When a neutral Li interstitial defect (Li_i) in trigonal CaF6GaIn (space group P312) (27-site supercell) is calculated with PBEsol, the total magnetic moment per cell is 1 Bohr magnetons and the maximum local spin moment is 0.125 Bohr magnetons. We ran MACE-MPA-0 (machine-learned potential) on a Sn atom occupying a Pt lattice site (Sn_Pt) (site 1 of 2) in orthorhombic AlPt2 (space group Pnma) (1 in every 16 substituted) and found that its energy of substitution is 1.32 eV. We ran HSE06+D3(BJ) on trigonal ordered Hf0.75Ti0.25Se2 (space group P-3m1) and found that its calculated Eg is 0.79 eV. When Lu substituting for Sn in alpha-PbO2-type SnO2 (space group Pbcn) (1 in 8) is calculated with AM05, the total magnetic moment per cell is 0.998 Bohr magnetons and the maximum local spin moment is 0.130 Bohr magnetons. When a Cd atom occupying a Ga lattice site (Cd_Ga) (site 2 of 2) in tetragonal BGa3P4 (space group P-4m2) (1 in every 12 substituted) is calculated with r2SCAN (remark: doubtful), the total magnetic moment per cell is 0.278 Bohr magnetons and the maximum local spin moment is 0.036 Bohr magnetons. When a monoclinic Ag3CsSe2(100) slab (space group C2/m) (thickness t = 7.6 Å) is calculated with CHGNet 0.3.0 (machine-learned potential), the γ_surf is 0.13 J m-2. We ran PBEsol+DMFT on Fe3Si (space group Fm-3m) and found that its max. long-lived d moment (PM state) is 2.357 Bohr magnetons and its highest instantaneous on-site magnetic moment of the d electrons is 2.618 Bohr magnetons. We ran HISS on a trigonal CdCl6CsTl(11-20) slab (space group P312) (thickness t = 6.8 Å) and found that its calculated Eg is 4.20 eV. We ran r2SCAN on triclinic ordered In0.1Al0.9Sb (space group P1) and found that its length of lattice vector a is 4.402 Å, its lattice constant b is 7.608 Å and its lattice parameter c is 18.09 Å. We ran HSE06 on a tetragonal As2Ni4Y(001) slab (space group P4_2/mnm) (thickness t = 7.5 Å) and found that its calculated Eg is 0.00 eV. When Mg2CdSn3O6 (space group Cm) is calculated with HSE06+D3(BJ), the calculated largest Eg near the Fermi energy is 2.543 eV and the calculated E_gap (HOMO-LUMO) is 2.543 eV. When the (110) surface of MnCo4 (space group I4/m) (11.6 Å film) is calculated with HSE12, the magnetic moment is 2.36 μ_B/atom. We ran HSE06 on a Cl atom occupying a Se lattice site (Cl_Se) in tetragonal HfSeTe (space group I-4m2) (1 in every 8 substituted) and found that its calculated largest Eg near the Fermi energy is 0.378 eV and its calculated E_gap (HOMO-LUMO) is 0.000 eV. We ran PET-OMAD-S (machine-learned potential) on a monoclinic C2La6N(010) slab (space group C2/m) (thickness t = 7.3 Å) and found that its γ_surf is 0.71 J m-2. We ran r2SCAN+D3(BJ) on a nanosheet of hexagonal Se2V (space group P-6m2) (2 ML) and found that its maximum local spin moment is 1.107 Bohr magnetons. We ran r2SCAN on a neutral Zr-on-Co antisite defect (Zr_Co) in monoclinic Co2Hf2In5Zr2 (space group P2/m) (33-atom supercell, referenced to the pure elements) and found that its formation energy E_f is 3.29 eV. We ran r2SCAN+SOC on a tetragonal AgAu3Cu2(110) slab (space group P4/mmm) (thickness t = 8.0 Å) (remark: doubtful: it includes the strain energy of another functional's geometry) and found that its γ_surf is 1.25 J m-2. When tetragonal AlAsIn4Sb4 (space group I-4m2) is calculated with HSE06, the volume per atom is 32.5 Å3/atom. We ran HSE06 on a P atom occupying a S lattice site (P_S) in orthorhombic ordered MgS0.25Te0.75 (space group Pmm2) (1 in every 4 substituted) (remark: doubtful: it includes the strain energy of another functional's geometry) and found that its energy of substitution is 3.03 eV. When a PbFCl-type FNdS(100) slab (thickness t = 9.7 Å) is calculated with r2SCAN, the ionization energy is 5.88 eV. We ran LDA on a Ga atom occupying a Zn lattice site (Ga_Zn) in trigonal BeTe2Zn (space group P3m1) (1 in every 9 substituted) and found that its calculated largest Eg near the Fermi energy is 0.970 eV and its calculated E_gap (HOMO-LUMO) is 0.000 eV. When a Sb atom occupying a Ge lattice site (Sb_Ge) (4-fold site) in tetragonal Ge4NiPt3Ti4 (space group P-4m2) (1 in every 16 substituted) is calculated with HSE06 (remark: doubtful: it includes the strain energy of another functional's geometry), the energy of substitution is 0.74 eV. We ran HSE06 on a (10-10) slab of Ag5Pt (~13 Å thick ({11-20} of the parent hexagonal lattice), outermost Ag replaced by Au) (remark: doubtful) and found that its work function is 4.96 eV. When RbAg3Te2 (space group C2/m) is calculated with PBEsol (remark: doubtful: the gap is so narrow that the bands may be crossed or inverted), the calculated smallest direct gap is 0.180 eV. We ran SCAN+rVV10 on an orthorhombic CaGeO3 perovskite(001) slab (thickness t = 5.3 Å) and found that its electron affinity (EA) is 2.41 eV. We ran PBEsol on a Rh atom occupying a Ni lattice site (Rh_Ni) in hexagonal perovskite BaNiO3 (1 in every 6 substituted) (remark: doubtful: the cell isn't fully relaxed) and found that its energy of substitution is 0.55 eV. We ran HSE06 on monoclinic AsP2Sb3Y6 (space group Cm) and found that its volume per atom is 26.3 Å3/atom. When an Ag atom occupying an In lattice site (Ag_In) in cubic CoInRhSc (space group F-43m) (1 in every 8 substituted) is calculated with r2SCAN+SOC, the N(E) within ~0.4 eV of EF is 0.416 states/eV per atom. We ran HSE06 on the (11-20) surface of SrAu6Ge (space group R-3m) (10.3 Å film) and found that its calculated Eg is 0.00 eV. When orthorhombic BiIn2LiSSe (space group Imm2) is calculated with r2SCAN, the Debye temperature from elastic wave velocities is 186.1 K. When the (100) surface of Mn2CoNi (space group I-4m2) (5.2 Å film) is calculated with HSE06 (remark: doubtful: the run may have ended in a false, metastable or unconverged electronic or spin state), the magnetic moment is 2.47 μ_B/atom. We ran SevenNet-l3i5 (machine-learned potential) on an A-type O3Y2(10-11) slab (thickness t = 5.5 Å) and found that its γ_surf is 1.32 J m-2. Measurements on O3Y2 (cubic, Ia-3) find a mean surface energy of 1.66 J/m² (surface enthalpy).